Computed values

crystal  system  method  remark  log10 of the Eyring rate per bond in s⁻¹ (80 °C, 1 mol/L of etchant)
cleavage of the Si–O bond by aqueous F⁻ in the Si(OH)<sub>3</sub>-OSi(OSiH<sub>3</sub>)<sub>3</sub> cluster model of SiO<sub>2</sub>  associative pathway, 3 additional explicit waters, etchant concentration 1 mol/L  r2SCAN-D4/SMD//B3LYP-D4  this method missed its lab check; the change with temperature is unreliable  5.6